We ran DFT-HSE06 on Ni on Mg's site in MgO in Fm-3m (charge +1, spin 1/2, about D4h symmetry, nucleus: Mg with 6 O at 2.07 to 2.31 Å, 4.25 Å from the atom with the most spin, mean of 4 alike) (remark: the isotropic part lacks core polarization) and found that its smallest-magnitude principal value of the ²⁵Mg hyperfine tensor is -0.47 MHz, its ²⁵Mg principal hyperfine coupling constant of intermediate magnitude is -0.47 MHz and its ²⁵Mg principal hyperfine coupling constant of largest magnitude is -0.64 MHz.